Compound	Symmetry	Method	Lowest optical phonon at the zone centre (negative if imaginary) [cm⁻¹]
Fe1 Sb2	#140	HSEsol	49.77